Computed values

1. Si2BP (space group I-42d), (100) surface: r2SCAN meta-GGA surface energy σ 1.73 J m-2
2. rhombohedral cupric telluride (CuTe) (space group R-3m), (10-17) facet: r2SCAN+D4 surface energy σ 0.38 J m-2
3. tetragonal copper gold oxide (Cu2Au2O3) (space group I41/amd), (112) facet: r2SCAN meta-GGA surface energy σ 0.97 J m-2
4. hexagonal tantalum cobalt silicide (Ta2Co3Si) (space group P63/mmc), (10-10) facet: r2SCAN meta-GGA surface energy σ 2.83 J m-2
5. CaNdSc4O8 (space group P21/c), (010) surface: r2SCAN meta-GGA surface energy σ 1.15 J m-2
6. orthorhombic Mg6GeO8(010) surface (space group Cmmm): r2SCAN meta-GGA surface energy σ 1.10 J m-2
7. orthorhombic rubidium indium oxide (RbInO2) (space group Pna21), (210) facet: r2SCAN meta-GGA (remark: perhaps lowered by a distortion) surface energy σ 0.79 J m-2
8. hexagonal dimolybdenum nitride (Mo2N) (space group P63/mmc), (0001) facet: r2SCAN meta-GGA surface energy σ 2.36 J m-2
9. hexagonal hafnium molybdenum nitride (Hf2Mo3N6) (space group P63/mcm), (11-20) facet: r2SCAN meta-GGA surface energy σ 1.82 J m-2
10. tetragonal Zr4BN(100) surface (space group P-4m2): r2SCAN meta-GGA surface energy σ 2.14 J m-2
11. tetragonal barium lanthanum arsenide (BaLa24As23) (space group I4/mmm), (213) facet: r2SCAN+rVV10 (remark: perhaps lowered by a distortion) surface energy σ 0.82 J m-2
12. monoclinic lutetium hafnium tantalum nitride (LuHfTaN4) (space group P21/c), (001) facet: r2SCAN meta-GGA surface energy σ 1.85 J m-2
13. trigonal intermetallic RhSn4(10-12) surface (space group P3121): r2SCAN meta-GGA surface energy σ 0.74 J m-2
14. hexagonal intermetallic Nb3IrAl2(30-31) surface (space group P6/mmm): r2SCAN meta-GGA surface energy σ 2.36 J m-2
15. In5Al7N7 (space group P3m1), (0001) surface: r2SCAN meta-GGA surface energy σ 0.18 J m-2
16. cubic intermetallic FeIrAl2(311) surface (space group Fm-3m): r2SCAN meta-GGA surface energy σ 2.22 J m-2
17. tetragonal magnesium cobalt aluminum oxide (MgCoAlO4) (space group P4122), (001) facet, nonmagnetic calculation: r2SCAN meta-GGA (remark: may be polar) surface energy σ 2.21 J m-2
18. monoclinic intermetallic Ti6Ru6OsAl(111) surface (space group C2/m): r2SCAN meta-GGA surface energy σ 3.10 J m-2
19. rhombohedral HgSi2O4(0001) surface (space group R-3m): r2SCAN meta-GGA surface energy σ 0.04 J m-2
20. orthorhombic sodium tantalum nitride (NaTaN2) (space group Pna21), (110) facet: r2SCAN+rVV10 surface energy σ 1.90 J m-2
21. orthorhombic nickel tantalum oxide (Ni5Ta11O32) (space group Cmmm), (001) facet: r2SCAN meta-GGA surface energy σ 1.46 J m-2
22. Ti3VReCoO (space group I41md), (100) surface: r2SCAN meta-GGA surface energy σ 2.74 J m-2
23. monoclinic Y4ON(101) surface (space group P21/m): r2SCAN meta-GGA surface energy σ 1.13 J m-2
24. monoclinic titanium phosphide (Ti8P9) (space group C2/m), (11-2) facet: r2SCAN meta-GGA surface energy σ 1.37 J m-2
25. rhombohedral LaAg3AlTa3O12(10-10) surface (space group R-3c): r2SCAN meta-GGA surface energy σ 1.09 J m-2
26. triclinic cesium lead indium bromide (Cs6Pb5InBr18) (space group P-1), (101) facet: r2SCAN+rVV10 surface energy σ 0.23 J m-2
27. tetragonal barium palladium silicide (BaPd2Si2) (space group P4/mmm), (111) facet: r2SCAN meta-GGA surface energy σ 0.78 J m-2
28. α-sodium aluminum dioxide(10-14) surface: r2SCAN meta-GGA surface energy σ 0.86 J m-2
29. monoclinic cesium ruthenium iridium arsenide (CsRuIr2As3) (space group C2), (001) facet: r2SCAN meta-GGA surface energy σ 0.23 J m-2
30. rhombohedral intermetallic Ti2MnCo3(21-31) surface (space group R-3m): r2SCAN meta-GGA surface energy σ 2.53 J m-2
31. monoclinic thallium thorium telluride (Tl2ThTe3) (space group C2/m), (10-1) facet: r2SCAN+rVV10 surface energy σ 0.40 J m-2
32. orthorhombic Ca4Al6O12(O2) (space group Fmm2), (311) facet: r2SCAN meta-GGA surface energy σ 1.39 J m-2